Computed values

formula  symmetry  system  method  remark  result
4H-silicon carbide  -  molybdenum interstitial defect (Mo<sub>i</sub>), 4H polytype, charge +3, spin 3/2, about C3v symmetry, nucleus: C with 4 Si at 1.84 to 1.90 Å, 3.97 Å from the atom with the most spin, mean of 3 alike  DFT-HSE06  the ground state is unsure  isotropic HFCC for ¹³C 4.66 MHz; dipolar ¹³C hyperfine coupling constant T (A∥ = a<sub>iso</sub> + 2T) 0.90 MHz; spin-up minus spin-down electron count in the atom's Voronoi cell 0.021 electrons; atomic s spin population ρ<sub>s</sub> (PAW sphere) 0.002 electrons; integrated p spin density inside the atomic PAW sphere 0.012 electrons
NiAl (nickel monoaluminide)  Pm-3m, cubic  scandium diffusion by exchange with a vacancy, on Al's site, paired with a vacancy of Al  RPBE on r2SCAN geometries  the same calculation in r2SCAN missed its lab check; an upper bound  extrinsic diffusion activation energy (fixed vacancy concentration) 1.55 eV
the reaction CCHCHCO* → CCHCHC* + O* on Ir(100)  -  -  r2SCAN+rVV10//rev-vdW-DF2  the same calculation in rev-vdW-DF2 missed its lab check  activation barrier relative to the adsorbed reactant 1.06 eV
0.8 nm⁻² HF adsorbed on β-Si<sub>3</sub>N<sub>4</sub>(10-10) with 4.5 nm⁻² NH<sub>2</sub> and 4.5 nm⁻² NH  -  removal of one surface atom as NH3(g), 1.32 nm² cell  rev-vdW-DF2//r2SCAN+rVV10  not checked against measurements; an upper bound  lowest removal energy found among the sites, with any ligands supplied by the surface 0.43 eV
diamond cubic Si  Fd-3m  Zn on Si's site next to interstitial Co, charge -1, spin 1, about C3v symmetry, nucleus: Si with 4 Si at 2.35 to 2.36 Å, 4.6 Å from the atom with the most spin, mean of 3 alike  DD-PBE0 on HSE06 geometries  -  spin-up minus spin-down electron count in the atom's Voronoi cell 0.008 electrons
amorphous gallium zinc oxide with an atomic Ga:Zn ratio of 1:5  -  Zn atom (bonded to 4 O; 3.75 Å from the defect) at an O vacancy holding one H (charge +1; as H on metal; the missing O was bonded to 1 Ga and 2 Zn; nearest metals Ga at 1.8 Å, Zn at 1.9 Å, Zn at 2.4 Å, Zn at 3.3 Å and Zn at 3.6 Å)  LAK on r2SCAN geometries  such values missed their lab check; a learned potential made the glass  nuclear quadrupole coupling constant C_Q of ⁶⁷Zn 27.1 MHz
free-standing HfO<sub>2</sub> slab (parent phase: polar orthorhombic Pca21, orientation: (100), cation layers: 6)  -  polar axis c, 1×2 cell, bare, doped with 2 In for Hf and 1 O vacancy per 51 Å² cell, dopants in the middle layers  one-shot HSE06 on r2SCAN+rVV10 orbitals and geometries  not checked against measurements; the doped film is only metastable; includes a rearrangement of a face  dopant solution energy per In atom, bixbyite In<sub>2</sub>O<sub>3</sub> consumed and monoclinic HfO<sub>2</sub> released 0.842 eV per In
clean monoclinic HfO<sub>2</sub>(-111) surface  -  O atom (in C3H7O; bonded to C, and to Hf of the surface) of the adsorbed product of the step Ti(OiPr)4 → Ti(OiPr)3* + OiPr*, coverage 0.76 per nm²  PBEsol ΔSCF on r2SCAN+rVV10 geometries  not checked against measurements; the product may have lower forms  O 1s core-level shift (CLS) vs. O bonded to C and Ti in gas-phase Ti(OiPr)4 -0.90 eV
(001) facet of SnF<sub>4</sub>  -  reaction Sn* + 4 F* + 3 Hacnac(g) → Sn vacancy + SnF(acnac)3(g) + 3 HF(g) (acnac = 4-iminopent-2-en-2-olate) at a top Sn atom (originally bonded to 6 F), 1.65 nm² cell  ωB97M-V//r2SCAN+rVV10  r2SCAN+rVV10 missed its lab check on which materials etch  total reaction energy per atom removed 3.97 eV
short-circuited Al(001)/PbTiO<sub>3</sub>(001)/Al(001) capacitor with a tetragonal P4mm film  -  16 cation planes thick, ending in TiO2 below and PbO above, fcc Al strained to fit the film, abrupt single-domain model, polarized away from the top interface  spin-polarized r2SCAN+rVV10 on geometries relaxed without spin  the same calculation in HSE06 missed its lab check; an electrode reconstructed; sensitive to the k-mesh; carriers spilled into the film in r2SCAN+rVV10, so barriers and fields reflect a pinned band edge, not the interface  n-type Schottky barrier with polarisation pointing away from the interface 0.25 eV; φ<sub>Bn</sub> at the interface where P points from the film into the electrode -0.49 eV; Φ<sub>p</sub> (P pointing away from the interface) 1.70 eV; p-type Schottky barrier with polarisation pointing towards the interface 2.44 eV
RhSi  Pnma  Pt on Rh's site  DFT-r2SCAN  -  Pt Bader charge -1.26 e; Pt magnetic moment 0 Bohr magnetons; relaxation volume ΔV<sub>rel</sub> 2.2 Å^3; minimum Pt-Si distance 2.44 Å; minimum Pt-Rh distance 2.82 Å
RuTi  Pm-3m  Sn on Ru's site  DFT-r2SCAN  not checked against measurements  dissolution energy of Sn with elemental bulk Sn and Ru as reference states 2.11 eV
interstitial fluorine in the asymmetric Σ75 52.2° grain boundary (3 -4 0)/(2 -11 10) of body-centred cubic molybdenum  -  site ranked 117 of 129 from the most stable by a learned potential, 0.67 solute atoms per nm²  DFT-r2SCAN  not checked against measurements  solute energy relative to that at its most favourable site in bulk Mo (negative values indicate a segregation tendency) -0.27 eV
second saddle point along the reaction coordinate for Si–N cleavage by HF<sub>2</sub>⁻ in water (SiCN modeled as a SiF<sub>3</sub>-N(CH<sub>3</sub>)SiH<sub>3</sub> cluster)  -  3 further explicit waters, etchant at 1 mol/L, associative path; at this point: H transfer  B3LYP-D4/C-PCM  -  silicon–nitrogen separation along the bond to the leaving group 1.804 Å; magnitude of the unstable-mode frequency 458 cm⁻¹
surface obtained from hydroxylated MgO(111) (13.1 bridging OH per nm²) by 6.6 OH-to-Br substitutions per nm²  -  reaction OH(surface) + 1/2 Br2(g) → Br(surface) + 1/2 O2(g) + 1/2 H2(g), 0.92 nm² cell  HSE06//r2SCAN+rVV10  not checked against measurements; a rebuilt layer, which a real surface needn't reach  ΔE<sub>r</sub> averaged over coverage from 0 to this value 2.32 eV
reaction AlH3(N(CH3)3)* → AlH2(N(CH3)3)* + H* on Al/Rh-terminated RhAl(110) precovered with 5.9 Cl per nm²  -  1.01 nm² cell  rev-vdW-DF2  this method missed its lab check on clean surfaces' barriers; the layer rearranges into a higher form than its reference, and a lower one may exist  activation barrier relative to the adsorbed reactant 0.17 eV; transition-state energy relative to the gas-phase reactant -2.67 eV; ΔE<sub>TS</sub> relative to the clean surface (gas-phase reference for both) 0.44 eV